Calculated properties

- hydroxyl-covered wurtzite-type ZnO(0001) with 5.6 bridged OH groups per nm², band of the bend of OH bonded to three Zn (the lower in wavenumber of 2 such; one mode per cell) at the reacting site before the step O-H* + SiMe3(NMe2) → O-SiMe3* + HNMe2, slab model with a cell area of 1.1 nm²: r2SCAN+rVV10 (remark: not checked against measurements; the slab has an unscreened polarization field; less sure, as it couples to atoms that were held) integrated IR absorption intensity per cell, polarised along the surface normal 0.0 km/mol
- NbPd2 (space group Immm): r2SCAN + Boltzmann transport (remark: this method missed its lab check) electrical resistivity due to phonon scattering at 373 K, current along a 12.7 micro-ohm cm, electrical resistivity due to phonon scattering at 373 K, current along b 13.5 micro-ohm cm, electrical resistivity due to phonon scattering at 373 K, current along c 26.4 micro-ohm cm, orientationally averaged phonon-limited resistivity at 373 K 15.7 micro-ohm cm
- 2H-WS2 (space group P63/mmc) with Cl replacing 1% of the S atoms (3.7×10²⁰ cm⁻³), layered bulk, neutral dopants in a periodic supercell, undoped r2SCAN+rVV10 lattice parameters, without SOC: TASK on r2SCAN+rVV10 geometries (remark: not checked against measurements; its carriers are neither clearly free nor bound) energy of the conduction valley at 0.25 of the way from K to H relative to the band edge (undoped host) 0.022 eV
- asymmetric 50.1° grain boundary (2 -3 0)/(-2 8 -7) (Σ39) in fluorite CoSi2: LAK + Landauer transport (remark: the same calculation in r2SCAN missed its lab check on pure metals' clean boundaries; a lower structure may exist) area-normalized resistance 2.14 fΩ m², mean electron reflection probability for incidence from the (2 -3 0) grain 63.1 %, mean electron reflection probability for incidence from the (-2 8 -7) grain 63.2 %, specific Landauer conductance (per unit area) 0.2946 ×10¹⁵ S/m²
- rock salt Al0.75Sc0.25N with Ti on 18.8% of the cation sites and compensating vacancies on 6.25% of the cation sites, stress-free, one quasi-random Al24Sc12Ti9N48 cell: DFT-LDA (remark: not checked against measurements) a-axis lattice parameter 4.173 angstrom
- t-Hf0.5Zr0.5O2 (100) slab in vacuum (P42/nmc, 8 cation layers), indexed with a = 3.6 Å, b = 3.6 Å, c = 5.2 Å, alternating Hf/Zr layers, coverage of 1 H2O per 37 Å² surface cell on each side: r2SCAN+rVV10 (remark: not checked against measurements; it may have no barrier to the lower form; sensitive to the arrangement of H; only metastable) mean bond distance from O to its 3 nearest-neighbor cations at the surface where the vacuum level is lower 2.10 angstrom, average Bader charge of O bonded to 3 cations at the surface with the lower vacuum level -1.31 e, avg. bond length of OH bound to 1 cation (lower-E_vac face) 2.01 angstrom, average partial charge (Bader) on OH attached to 1 cation on the face where the vacuum level is lower -0.68 e, mean d(cation–OH) for OH bonded to 2 cations on the face with lower E_vac 2.22 angstrom, average Bader charge of OH bonded to 2 cations on the surface with the lower vacuum level -0.71 e
- 4H-silicon carbide, complex of oxygen at an interstitial site and substitutional boron on the carbon site (O_i–B_C), ground-state configuration in each charge state: HSE06 hybrid DFT (remark: not checked against measurements) relaxation volume in charge state +2 with the Fermi level at the valence band maximum 11.7 Å³, defect relaxation volume in charge state +2 at E_F = E_CBM 12.4 Å³, strain derivative of the defect formation energy, dE_f/dε, for biaxial tension in the (001) plane, q = +2, E_F at the VBM -414 meV/%, lowest slope of formation energy vs. tensile strain among defect orientations, uniaxial stress along [100], charge +2, Fermi level at the valence band maximum -192 meV/%, maximum strain derivative of the defect formation energy over orientations, uniaxial tension along [100], charge state +2, Fermi level at the VBM -107 meV/%
- alpha-aluminium oxide, complex of hydrogen at an interstitial site and hydrogen at an interstitial site (H_i–H_i), charge +1, spin 1/2, about C1 symmetry, nucleus: O with 1 H at 1.06 Å and 4 Al at 1.91 to 2.15 Å, 2.14 Å from the atom with the most spin: r2SCAN on HSE06 geometries (remark: this charge is never the stable one; in a test radical the isotropic part was over 25% off the all-electron value) isotropic hyperfine parameter a for ¹⁷O -52.4 MHz, A_dip(¹⁷O) (A∥ = A_iso + 2A_dip) -18.6 MHz
- the reaction MoOCl4* → MoOCl3* + Cl* on Mo(110) precovered with 5.3 NH per nm², 1.12 nm² cell: harmonic transition-state theory on r2SCAN+rVV10//rev-vdW-DF2 (remark: the same calculation in rev-vdW-DF2 missed its lab check on clean surfaces' barriers; the layer rearranges into a higher form than its reference, and a lower one may exist; a pose with a barely broken bond is lower; an adsorbed state may be short-lived; it may split as it lands; no saddle, as the path falls straight to the products; may be too fast, as any rise to the separated fragments isn't counted) log10 of the forward rate constant in s⁻¹ at 200 °C 12.5, log10 of the forward rate constant in s⁻¹ at 300 °C 12.5, log10 of the forward rate constant in s⁻¹ at 400 °C 12.5
- Sr-doped m-Hf0.5Zr0.5O2 (P21/c), 6.25 cat% Sr, with 3.12% compensating O vacancies, ε_xx = ε_yy = -2% referred to the polar phase's (001) plane, this phase's own lowest-energy orientation, one SQS realization, Hf15Zr15Sr2O62: r2SCAN meta-GGA (remark: not checked against measurements) computed E_gap (counting any defect levels) 4.34 eV
- isolated neutral Mg–Pt atom pair, unrestricted formalism, lowest electronic state obtained: scalar-relativistic r2SCAN net number of unpaired electrons at 0.6 Å 2, net number of unpaired electrons at 0.7 Å 2, net number of unpaired electrons at 0.8 Å 2, net number of unpaired electrons at 0.9 Å 2, net number of unpaired electrons at 1 Å 2, net number of unpaired electrons at 1.1 Å 2
- amorphous Ga2O3 (a-Ga2O3), Ga atom (bonded to 4 O; 2.36 Å from the defect) at interstitial H (charge -1; as a hydroxyl; nearest metals Ga at 2.4 Å, Ga at 2.5 Å, Ga at 2.5 Å, Ga at 2.6 Å and Ga at 2.9 Å): LAK on r2SCAN geometries (remark: such values missed their lab check; a learned potential made the glass; metals trap two of the electrons, and in HSE06 such forms are almost never as stable as charge +1) C_Q(⁷¹Ga) -12.2 MHz
- H-terminated Si0.5Ge0.5(100)-(2×1) surface with one H per dimer atom, etch step (*Ge)2(*SiH)GeF + HF(g) + H2O(g) → (*Ge)(*SiH)GeF2 + *GeH + H2O(g) (HF breaking the Ge-Ge back bond, with H2O as the proton's relay), in-plane supercell area: 1.22 nm2: transition-state theory on r2SCAN+rVV10 (remark: this method missed its lab check on barriers; one random arrangement of the alloy) log10 of the kinetic constant in s⁻¹ for the adsorbed molecule passing over the barrier at 25 °C -12.5, log10 of the kinetic constant in s⁻¹ for the adsorbed molecule passing over the barrier at 250 °C -2.1, log10 of the kinetic constant in s⁻¹ for the adsorbed molecule passing over the barrier at 600 °C 3.4
- amorphous In-Ga-Zn oxide (In:Ga:Zn = 5:1:3), Ga atom (bonded to 4 O; 3.19 Å from the defect) at an O vacancy (charge +2; the missing O was bonded to 1 In, 1 Ga and 2 Zn; nearest metals Zn at 2.0 Å, Zn at 2.3 Å, In at 2.6 Å, Ga at 2.9 Å and Ga at 3.2 Å): r2SCAN meta-GGA (remark: such values missed their lab check; a learned potential made the glass; includes a lasting rearrangement of the glass) C_Q(⁷¹Ga) 10.0 MHz, η (EFG) 0.34
- chlorine incorporated on the nickel sublattice at the Σ5 (210) symmetric tilt grain boundary about [001] in CsCl-type NiAl, 1.36 at/nm² of solute: r2SCAN meta-GGA (remark: not checked against measurements) segregation energy at the most favorable site relative to the corresponding bulk NiAl site, negative if segregating -1.43 eV
- reaction Pt(CH3)2(cod)* → Pt(cyclo[CH2CH2CHCHCH2CHCHCH])(CH3)2* + H* on Si-terminated PtSi(011) (axes b < a < c), cod: 1,5-cyclooctadiene: optB88-vdW//rev-vdW-DF2 (remark: the same calculation in rev-vdW-DF2 missed its lab check; it probably has a faster way to split) transition-state energy relative to the adsorbed reactant 1.43 eV, E_TS relative to the gas-phase reactant -0.70 eV